Computed values

With WC, we obtain for Li2LuCl5 (I4/m) a computed energy gap of 4.53 eV.

Calculations on InAlNSb (R3m) with DFT (PBE) yield a computed energy gap of 0.00 eV.

Calculations on RbAlH$_4$ (I$\bar{4}$m2) with DFT (PBEsol) (remark: doubtful) yield a computed energy gap of 3.62 eV.

With HSEsol, we obtain for KLaTi$_2$O$_6$ (Amm2) (at 4 GPa) a computed energy gap of 3.27 eV.

Calculations on Cd4Hg2SSe5 (P3m1) (-0.5% uniaxial strain along [0001]) with mBJ yield a computed energy gap of 0.98 eV.

Calculations on a sheet of SnS2 (+1.5% biaxial strain in its plane) with PBE+SOC yield a computed energy gap of 1.69 eV.

With DFT (PBEsol), we obtain for CuV$_2$Se$_4$ (Fd$\bar{3}$m) (remark: not the ground state) a computed energy gap of 0.00 eV.

Calculations on zinc-blende magnesium monosulfide with HSE06@PBE yield a computed energy gap of 4.50 eV.